Calculated properties

Q: What does PBEsol on r2SCAN geometries give for Hf on Zr's site in amorphous Ni50Zr50 (mean over sites) (remark: not checked against measurements; a learned potential made the glass; only 2 sites gave a value; sites were chosen for an easy hop of the host's atom)?
A: The energy gained on bringing a Zr vacancy from far away to a neighbouring site is -0.04 eV and the activation barrier for a jump into an adjacent vacant Zr site is 0.23 eV.

Q: What does optB88-vdW on rev-vdW-DF2 geometries give for an ordered monolayer of the amine C8H19N (R-NH2 → RNH2*, R = octyl) on bare (0001) surface of θ-TaN ending in an Ta layer (remark: this kind of calculation missed its lab check)?
A: The surface density that minimises the energy per adsorbed molecule (3.84, 4.48 and 5.38 compared) is 3.84 molecules/nm².

Q: What does rev-vdW-DF2 give for O out-diffusion at the Ni-terminated (100) face of δ-Ni2Si (b < a < c, O adlayer at 9.6 nm⁻² (5/cell), most weakly held adatom, most stable subsurface site (≤ 2.15 Å) to most stable surface site, coadsorbed atoms left on the surface) (remark: not checked against measurements; a host atom moved far off its site; metastable, as a structure with a displaced host atom lies lower; magnetic, but relaxed without spin; the highest saddle may be that of a move along the surface; the saddle leads to a state with another adatom moved; not the effective barrier, as the route passes a lower minimum that would trap the atom)?
A: The saddle-point energy relative to the initial site, ZPE not included is -0.03 eV.

Q: What does transition-state theory on RPBE//r2SCAN+rVV10 give for the ligand transfer F* + HBr → Br* + HF, which hands Br to a top Si atom (originally bonded to 3 N and 1 F) on β-Si3N4(0001) with F and NH coverages of 6.0 and 6.0 nm⁻², respectively (cell area 1.50 nm²) (remark: r2SCAN+rVV10 missed its lab check on barriers)?
A: The log10 of the rate of passing over the activation barrier in s⁻¹ per available site, gas reactant at 1 Torr, 150 °C is -25.3, the log10 of the rate of passing over the activation barrier in s⁻¹ per available site, gas reactant at 1 Torr, 250 °C is -20.0 and the log10 of the rate of passing over the activation barrier in s⁻¹ per available site, gas reactant at 1 Torr, 350 °C is -16.4.

Q: What does r2SCAN-D4/SMD//B3LYP-D4 give for the aqueous oxidation of the Ge-Ge bond of Ge(OH)3-GeH3 (a cluster model of germanium) by H2O2 with NH3 (3 further explicit waters, etchant at 1 mol/L, its parts already together, multistep oxidation) (remark: this method missed its lab check; the change with temperature is unreliable; ωB97M-V's barriers for Ge and SiGe are far above those from measured etch rates)?
A: The decadic logarithm of the Eyring–Polanyi rate per bond in s⁻¹ at 80 °C with the pre-formed etchant complex at 1 mol dm⁻³ is 4.2.

Task: estimate the r2SCAN meta-GGA result for a complex of substitutional boron on the gallium site and an arsenic vacancy (B_Ga–V_As) in zinc blende GaAs (space group F-43m) (spin magnetic moments of 1 and 0 μB in charge states 0 and -1, respectively, metastable in charge state 0) (remark: the same atoms are lower as another defect; a lower electronic state was found; the pair isn't bound at some charges; such energies were too low in their lab check).
Answer: vertical optical ionization energy, electron to the conduction band, initial charge state -1 0.59 eV and vertical photoluminescence energy for hole capture at charge -1 0.37 eV

Task: estimate the r2SCAN-D4//ωB97X-D3(BJ) result for gaseous PMe2(OiPr) (name: isopropoxydimethylphosphine) (remark: not checked against measurements).
Answer: vertical ionisation energy (VIE) 8.20 eV and IP_ad 7.27 eV

Task: estimate the r2SCAN meta-GGA result for an O atom (bonded to 2 In and 2 Ga; 3.23 Å from the defect) at an O vacancy (charge 0; the missing O was bonded to 1 In, 2 Ga and 1 Zn; nearest metals Ga at 1.8 Å, In at 1.8 Å, Zn at 2.5 Å, Ga at 2.5 Å and Ga at 3.5 Å) in amorphous indium gallium zinc oxide with an atomic ratio of In:Ga:Zn = 3:2:1 (remark: such values missed their lab check; a learned potential made the glass).
Answer: C_Q(¹⁷O) 2.95 MHz and η (EFG) 0.26